Cu3Au-type PtCu<sub>3</sub> was studied in EAM (force field), where its lowest zone-center optical phonon frequency (negative if imaginary) equals 143.0 cm-1.

Mg<sub>3</sub>Si<sub>2</sub>GeN<sub>6</sub> in No. 157 was studied in MACE-MPA-0 (machine-learned potential), where its lowest zone-center optical phonon frequency (negative if imaginary) equals 153.8 cm-1.